Simulation summary

Compound & Symmetry & Case & expt. & Theory & Result \\
\hline
magnesium orthogermanate (Mg$_2$GeO$_4$) & P4$_1$22, no. 91 & - & Mg2GeO4 (olivine, Pnma): density = 4.029 g/cm³ (single crystal, 298 K) & r2SCAN+U & ρ$_{calc}$ 4.27 g/cc \\
RbNdO2 & R-3m & - & - & r²SCAN & ρ$_{calc}$ 5.75 g/cc; formation energy ΔE$_{cp}$ relative to the most competing phases -109 meV atom⁻¹ \\
Bi1 In2 Se1 & P4/mmm, no. 123 & - & - & r2SCAN+rVV10 & ρ$_{calc}$ 7.82 g/cc; formation energy ΔE$_{cp}$ relative to the most competing phases 65 meV atom⁻¹; E$_{coh}$ per atom 2.92 eV/atom; DOS at E$_F$ 0.34 per eV per atom \\
S3 Se1 Zn4 & P$\bar{4}$3m, no. 215 & - & - & r²SCAN & ρ$_{calc}$ 4.46 g/cc; formation energy ΔE$_{cp}$ relative to the most competing phases 8 meV atom⁻¹; E$_{coh}$ per atom 3.09 eV/atom \\
CaCu5-type LaCu$_5$ & P6/mmm, no. 191 & - & - & r²SCAN & ρ$_{calc}$ 8.14 g/cc; formation energy ΔE$_{cp}$ relative to the most competing phases -12 meV atom⁻¹; E$_{coh}$ per atom 4.04 eV/atom; DOS at E$_F$ 0.63 per eV per atom \\
K1 O6 Sb1 W1 & Ima2, no. 46 & - & K1 O6 Sb1 W1 (pyrochlore-related, Fd-3m): density = 5.4886 g/cm³ (powder, calculated from X-ray cell) & r²SCAN & ρ$_{calc}$ 5.34 g/cc; formation energy ΔE$_{cp}$ relative to the most competing phases -27 meV atom⁻¹; E$_{coh}$ per atom 5.20 eV/atom \\
Al1 Ni1 Tb1 & P$\bar{6}$2m, no. 189 & - & - & r²SCAN & ρ$_{calc}$ 7.53 g/cc; formation energy ΔE$_{cp}$ relative to the most competing phases 6 meV atom⁻¹; DOS at E$_F$ 0.73 per eV per atom \\
Cs1 Se4 Tb1 & P4/nbm, no. 125 & - & - & r²SCAN & ρ$_{calc}$ 5.63 g/cc; formation energy ΔE$_{cp}$ relative to the most competing phases -1 meV atom⁻¹ \\
Ac5 Ba1 Se8 & I$\bar{4}$, no. 82 & - & - & r2SCAN+rVV10 & ρ$_{calc}$ 7.61 g/cc; formation energy ΔE$_{cp}$ relative to the most competing phases 5 meV atom⁻¹; E$_{coh}$ per atom 5.44 eV/atom; DOS at E$_F$ 0.58 per eV per atom \\
Sb3 Te2 & C2/m, no. 12 & - & - & r2SCAN+D4 & ρ$_{calc}$ 6.30 g/cc; formation energy ΔE$_{cp}$ relative to the most competing phases 26 meV atom⁻¹; DOS at E$_F$ 0.11 per eV per atom \\
Mo1 Ru3 & P6$_3$/mmc, no. 194 & - & - & r²SCAN & ρ$_{calc}$ 11.86 g/cc; formation energy ΔE$_{cp}$ relative to the most competing phases -20 meV atom⁻¹; E$_{coh}$ per atom 6.18 eV/atom; DOS at E$_F$ 0.98 per eV per atom \\
Ba2 O21 Ta6 Te2 & C2/m, no. 12 & - & - & r²SCAN & ρ$_{calc}$ 7.12 g/cc; formation energy ΔE$_{cp}$ relative to the most competing phases -8 meV atom⁻¹; E$_{coh}$ per atom 6.57 eV/atom \\
wurtzite-stannite Cu2ZnGeS4 & Pmn21 & - & density = 4.35 g/cm³ (orthorhombic) & r²SCAN & ρ$_{calc}$ 4.40 g/cc; formation energy ΔE$_{cp}$ relative to the most competing phases 6 meV atom⁻¹; E$_{coh}$ per atom 3.67 eV/atom \\
kagome CoSn & - & - & - & r²SCAN & ρ$_{calc}$ 8.62 g/cc; E$_{coh}$ per atom 3.94 eV/atom; DOS at E$_F$ 0.507 per eV per atom \\
Y2OsC2 & Pnma & - & - & r²SCAN & ρ$_{calc}$ 8.04 g/cc; formation energy ΔE$_{cp}$ relative to the most competing phases -23 meV atom⁻¹; E$_{coh}$ per atom 6.81 eV/atom; DOS at E$_F$ 0.49 per eV per atom \\
Ge1 Hf1 Ir1 & Pnma, no. 62 & - & - & r²SCAN & ρ$_{calc}$ 14.93 g/cc; formation energy ΔE$_{cp}$ relative to the most competing phases -79 meV atom⁻¹; E$_{coh}$ per atom 6.68 eV/atom; DOS at E$_F$ 0.58 per eV per atom \\
Ba2 Hf1 O6 Ti1 & Fm$\bar{3}$m, no. 225 & - & - & r2SCAN+rVV10 & ρ$_{calc}$ 7.35 g/cc; formation energy ΔE$_{cp}$ relative to the most competing phases 2 meV atom⁻¹; E$_{coh}$ per atom 6.92 eV/atom \\
Co1 Mg1 O2 & P4/mmm, no. 123 & - & - & r2SCAN+U+rVV10 & ρ$_{calc}$ 5.09 g/cc; formation energy ΔE$_{cp}$ relative to the most competing phases -1 meV atom⁻¹ \\
Ba7 Mn1 O48 Ru16 & P31m, no. 157 & - & - & r²SCAN & ρ$_{calc}$ 5.29 g/cc; formation energy ΔE$_{cp}$ relative to the most competing phases 45 meV atom⁻¹; E$_{coh}$ per atom 5.13 eV/atom \\
Al1 Mn2 & I4/mmm, no. 139 & - & - & r²SCAN & ρ$_{calc}$ 5.61 g/cc; formation energy ΔE$_{cp}$ relative to the most competing phases 38 meV atom⁻¹; E$_{coh}$ per atom 3.54 eV/atom; DOS at E$_F$ 0.77 per eV per atom \\
KAgCO3 & Ibca & - & KAgCO3 (phase not stated): density = 3.769 g/cm³ & r²SCAN & ρ$_{calc}$ 4.00 g/cc; formation energy ΔE$_{cp}$ relative to the most competing phases -42 meV atom⁻¹; E$_{coh}$ per atom 4.73 eV/atom \\
Ag1 Rb2 S4 Ta1 & Fddd, no. 70 & - & - & r2SCAN+rVV10 & ρ$_{calc}$ 4.21 g/cc; formation energy ΔE$_{cp}$ relative to the most competing phases -10 meV atom⁻¹; E$_{coh}$ per atom 4.39 eV/atom \\
Er1 Tl7 & P4/mmm, no. 123 & nonmagnetic calculation & - & r2SCAN+rVV10 & ρ$_{calc}$ 12.18 g/cc; DOS at E$_F$ 0.447 per eV per atom \\
terbium orthovanadate (TbVO$_4$) & I4$_1$/amd, no. 141 & - & - & r²SCAN & ρ$_{calc}$ 5.64 g/cc; formation energy ΔE$_{cp}$ relative to the most competing phases -210 meV atom⁻¹ \\
PdV2O6 & P-1 & - & - & r2SCAN+U & ρ$_{calc}$ 4.83 g/cc; formation energy ΔE$_{cp}$ relative to the most competing phases 70 meV atom⁻¹ \\
Pd3Pt4 & Immm & - & - & r²SCAN & ρ$_{calc}$ 17.23 g/cc; formation energy ΔE$_{cp}$ relative to the most competing phases 14 meV atom⁻¹; E$_{coh}$ per atom 5.03 eV/atom; DOS at E$_F$ 1.52 per eV per atom \\
Mn1 O7 Sr3 Ti1 & I4mm, no. 107 & - & - & r2SCAN+U & ρ$_{calc}$ 5.28 g/cc; formation energy ΔE$_{cp}$ relative to the most competing phases 11 meV atom⁻¹ \\
hexagonal GST147 & - & - & density = 6.503 g/cm³ (trigonal, calculated from lattice parameters) & r2SCAN+rVV10 & ρ$_{calc}$ 6.35 g/cc; E$_{coh}$ per atom 2.85 eV/atom \\
Gd1 O3 Pd1 Rb1 & C2/m, no. 12 & - & - & r²SCAN & ρ$_{calc}$ 6.89 g/cc; formation energy ΔE$_{cp}$ relative to the most competing phases 9 meV atom⁻¹; E$_{coh}$ per atom 5.03 eV/atom \\
Na2 Ni1 O3 & C2/m, no. 12 & - & - & r²SCAN & ρ$_{calc}$ 4.24 g/cc; formation energy ΔE$_{cp}$ relative to the most competing phases -27 meV atom⁻¹; E$_{coh}$ per atom 3.93 eV/atom \\
ZnAl2Se2S2 & C2 & - & - & r2SCAN+rVV10 & ρ$_{calc}$ 3.66 g/cc; formation energy ΔE$_{cp}$ relative to the most competing phases 18 meV atom⁻¹; E$_{coh}$ per atom 4.04 eV/atom \\
Ba2 Cu2 Te5 Th1 & C2/m, no. 12 & - & - & r²SCAN & ρ$_{calc}$ 6.53 g/cc; formation energy ΔE$_{cp}$ relative to the most competing phases -18 meV atom⁻¹; E$_{coh}$ per atom 4.25 eV/atom \\